Computed values

## CuPd₄Se (C2/m, #12)
PBEsol+DMFT results
calculated band gap: 0.0 eV